LDA run on ordered AlP0.25As0.25Sb0.5 (Cm, monoclinic), (010) facet, thickness t = 10.4 Å finished: ionization energy = 5.0 eV